Computed values

The (11-20) surface plane of InZnVF6 (P312) (5.3 Å thick film) was studied in DFT-PBEsol, where its electron affinity χ equals 3.36 eV.
Within DFT-r2SCAN, the (11-20) surface plane of Cd3S2Te (P3m1) (8.5 Å thick film) is found to have an electron affinity χ of 4.04 eV.
The (11-20) surface plane of CaZrNi2Sb2 (R3m) (4.3 Å thick film) was studied in DFT-HSE06, where its electron affinity χ equals 2.76 eV.
The (001) surface plane of LaBiO4 (C2/c) (10.3 Å thick film) was studied in r2SCAN+D3(BJ)-ATM, where its electron affinity χ equals 4.80 eV.
Within DFT-PBEsol, the (11-20) surface plane of Pb2CdSnTe4 (R3m) (4.5 Å thick film) is found to have an electron affinity χ of 3.87 eV.
Within DFT-HSE06, the (100) surface plane of ordered Cd0.2Hg0.8S0.4Se0.6 (I-4m2) (6.4 Å thick film) is found to have an electron affinity χ of 4.32 eV.
The (010) surface plane of ScIrO4 (P21/c) (7.6 Å thick film) was studied in DFT-HSE06 (remark: doubtful), where its electron affinity χ equals 6.25 eV.
Within DFT (LDA), the (001) surface plane of Sr5O4 (I4/m) (10.4 Å thick film) is found to have an electron affinity χ of 2.17 eV.
The (010) surface plane of Cs3IrF6 (C2/m) (6.4 Å thick film) was studied in DFT-PBEsol, where its electron affinity χ equals 1.33 eV.
Within r2SCAN+D3(BJ), the (100) surface of Rb2NbO3F (I4mm) (10.0 Å film) is found to have an electron affinity χ of 3.04 eV.
The (010) surface plane of ordered In0.2Al0.8As0.6Sb0.4 (Imm2) (8.4 Å thick film) was studied in DFT-r2SCAN, where its electron affinity χ equals 4.06 eV.
The (010) surface plane of Rb2Se5 (C2/m) (17.0 Å thick film) was studied in HSE12, where its electron affinity χ equals 2.96 eV.
Cl at the O position (next to 2 Mn and 1 Pd) in a sheet of MnPdO4 (on 1 of 24 sublattice sites) was studied in DFT-PBEsol (remark: not the ground state; doubtful), where its electron affinity χ equals 6.49 eV.
The (010) surface plane of Bi3SbTe6 (P21/m) (8.6 Å thick film) was studied in HISS, where its electron affinity χ equals 3.99 eV.
Within DFT (LDA), a sheet of CoSeBr (C2/m) (2-layer-thick film) is found to have an electron affinity χ of 4.79 eV.
A sheet of ordered MoSSe0.5Te0.5 (Pm) (4-layer-thick film) was studied in DFT-r2SCAN (remark: doubtful), where its electron affinity χ equals 3.81 eV.
Within DFT-HSE06, the (010) surface of InGaAs2 (Pmc21) (21.6 Å film) is found to have an electron affinity χ of 4.13 eV.
Within DFT-r2SCAN, the (010) surface plane of Pb4SnSTe4 (Cm) (6.9 Å thick film) is found to have an electron affinity χ of 3.99 eV.
Within PBEsol+D3(BJ), the (110) surface of Li2SiO3 (Cmc21) (9.3 Å film) is found to have an electron affinity χ of 1.34 eV.
The (11-20) surface plane of rhombohedral KO3I (R3m) (6.2 Å thick film) was studied in DFT-r2SCAN, where its electron affinity χ equals 2.54 eV.
The (100) surface plane of InGa3Al2As6 (C2) (6.1 Å thick film) was studied in DFT-HSE06, where its electron affinity χ equals 4.67 eV.
The (100) surface plane of CsLi2Sb (Pmmn) (19.1 Å thick film) was studied in r2SCAN+SOC, where its electron affinity χ equals 2.09 eV.
Within DFT-PBEsol, the (100) surface plane of Ca2ZnN2 (I4/mmm) (3.6 Å thick film) is found to have an electron affinity χ of 1.48 eV.
Within HSE12, the (110) surface plane of Rb3TaSe2Po2 (Fmm2) (21.2 Å thick film) is found to have an electron affinity χ of 2.90 eV.
Within PBEsol+D3(BJ), the (100) surface plane of ordered Ga0.6Al0.4P (Imm2) (7.7 Å thick film) is found to have an electron affinity χ of 4.34 eV.
Within DFT-PBEsol, the (100) surface plane of CsAlCl4 (Pnma) (5.8 Å thick film) is found to have an electron affinity χ of 1.91 eV.
Within sX-LDA, the (101) surface plane of Cu2ZnI4 (I-42m) (21.3 Å thick film) is found to have an electron affinity χ of 3.39 eV.
The (010) surface plane of ordered In0.6Al0.4P0.8As0.2 (Imm2) (8.1 Å thick film) was studied in HSE12, where its electron affinity χ equals 3.80 eV.
Within WC, the (010) surface plane of Ga3AlBAs5 (Cm) (7.7 Å thick film) is found to have an electron affinity χ of 4.25 eV.
The (010) surface plane of ordered LaP0.2As0.8 (Immm) (6.1 Å thick film) was studied in DFT-HSE06 (remark: doubtful: this k-mesh is coarse for a metal), where its electron affinity χ equals 3.42 eV.
The (100) surface plane of Ba2OHI (C2/m) (12.2 Å thick film) was studied in r2SCAN+D3(BJ)-ATM, where its electron affinity χ equals 1.16 eV.
Within HISS, the (100) surface plane of Si2CSn (Fmm2) (12.8 Å thick film) is found to have an electron affinity χ of 3.83 eV.